* (2×1) Si(100) with one fluorine atom chemisorbed on each atom of the surface dimers, etch step Cl2(g) → Cl (on a further Si) + Cl (on a further Si), with the surface's Si-Si parted (the first reaction of Cl2 near the Si-Si back bond of (*Si)SiF3; once the site has reacted with 2 F2), 1.18 nm² cell: r2SCAN+rVV10 (remark: so low a frequency is only rough) lower bound on the imaginary frequency of the transition state 84 cm-1
* a-SiO₂ with 4.1 surface OH sites per nm², etch step (*O)2SiF2 + HBr(g) → (*O)SiBrF2 + *OH (HBr breaking the Si-O back bond; once the site has reacted with 1 HF), at the Si that starts bonded to F at 1.57, F at 1.58, O at 1.60 and O at 1.61 Å, whose 1.61 Å bond breaks, 1.45 nm² cell: r2SCAN+rVV10 (remark: one patch of a glass that a learned potential made; one site of one small amorphous model; the surface is metastable, as it has a lower form; so low a frequency is only rough) lower bound on the imaginary frequency of the transition state 140 cm-1
* (0001)-oriented β-Si₃N₄ covered by NH₂ and NH species at respective areal densities of 6.0 and 6.0 per nm², etch step (*N)2(*NH)Si(SH) + HF(g) + H2O(g) → (*N)2(*NH)SiF + H2O(g) + H2S(g) (HF replacing SH, with H2O as the proton's relay), 1.50 nm² cell: r2SCAN+rVV10 (remark: so low a frequency is only rough) lower bound on the imaginary frequency of the transition state 87 cm-1
* Si₀.₅Ge₀.₅(100) fully covered by OH–Si–Ge–H dimers, with the adsorbates on alternating sides of the row, etch step (*Ge)2(*GeH)Si(OH) + HBr(g) → (*Ge)2(*GeH)SiBr + H2O(g) (HBr replacing OH), at the Si that starts bonded to O at 1.66, Ge at 2.39, Ge at 2.39 and Ge at 2.46 Å, whose 1.66 Å bond breaks, 1.22 nm² cell: r2SCAN+rVV10 (remark: one random arrangement of the alloy; so low a frequency is only rough) lower bound on the imaginary frequency of the transition state 69 cm-1
* slab of Ge(110) whose top-layer atoms are each capped with one H, etch step (*Ge)(*GeH)2GeH + HF(g) + H2O(g) → (*Ge)(*GeH)2GeF + H2(g) + H2O(g) (HF replacing H, with H2O as the proton's relay), 1.36 nm² cell: r2SCAN+rVV10 lower bound on the imaginary frequency of the transition state 728 cm-1